DFT results

Compound; Functional; Calculated gap at the face [eV]
proustite (silver thioarsenite); a search for surface states (r2SCAN+rVV10); 0.00